Computed values

| Compound | Symmetry | Case | Theory | Remark | Average volume per atom [A^3/atom] |
|---|---|---|---|---|---|
| orthorhombic Mo1 Ta1 Ti1 W1 | Pmmn, no. 59 | uniaxial strain ∥ [100]: +1.5% | MACE-MPA-0 (machine-learned potential) | - | 16.6 |
| CaSrTi2O6 | Pmm2 | +0.75% uniaxial strain along [100] | MACE-MPA-0 (machine-learned potential) | - | 12.3 |
| tetragonal Sb2 Se1 | P4/nmm, no. 129 | - | PBE+D3 | - | 27.5 |
| tetragonal Ir1 Zr2 | I4/mcm, no. 140 | +0.5% (001) biaxial strain | PET-MAD-S 1.6 (machine-learned potential) | - | 20.5 |
| MgSb2 | I4/mmm | - | PET-OMat-S (machine-learned potential) | doubtful: it relaxed to a cell whose proportions differ from the given one's by over 8% | 25.4 |
| rhombohedral ordered Sn0.25Si0.25Ge0.5 | R3m, no. 160 | +1% (10-10) biaxial strain | GFN1-xTB (tight binding) | - | 25.8 |
| trigonal ordered Na0.5Li0.5S | P3m1, no. 156 | - | PBEsol+D3 | - | 18.5 |
| hexagonal Br2 K1 P1 Ti1 | P-6m2, no. 187 | - | PET-MAD-S 1.6 (machine-learned potential) | - | 28.3 |